Computed values

1. CsK3Cu2As2 (Pm): r2SCAN+rVV10 E_f -0.43 eV atom⁻¹
2. Y3MgRhIr2Sn2 (#38): r²SCAN E_f -0.84 eV atom⁻¹
3. ZrCoNiAl (F-43m): r²SCAN E_f -0.57 eV atom⁻¹
4. orthorhombic silver(II) fluoride: r²SCAN E_f -1.33 eV atom⁻¹ [lab value: formation enthalpy -365 kJ/mol (α)]
5. Ba2SrSnSe4 (P2/m): r2SCAN+rVV10 E_f -1.87 eV atom⁻¹
6. CaAgAl2 (#166): r²SCAN E_f -0.33 eV atom⁻¹
7. Mg5NiPd6 (Immm): r²SCAN E_f -0.59 eV atom⁻¹
8. Mg2Ag4Ga5 (Immm): r²SCAN E_f -0.04 eV atom⁻¹
9. K5UO5 (#12): r2SCAN+U E_f -2.22 eV atom⁻¹
10. BaTeO3 (barium tellurite) (#4): r²SCAN E_f -2.08 eV atom⁻¹
11. TaPd3Zn2 (#123): r²SCAN E_f -0.49 eV atom⁻¹
12. Mg8AgAl2 (#71): r²SCAN E_f -0.01 eV atom⁻¹
13. Sc2TiIr3 (#65): r²SCAN E_f -1.03 eV atom⁻¹
14. CuHf4S8 (#216): r²SCAN E_f -1.65 eV atom⁻¹
15. CoNi5Rh4 (#12): r²SCAN E_f 0.01 eV atom⁻¹
16. Sr3Au6Ge2Si (#164): r²SCAN E_f -0.54 eV atom⁻¹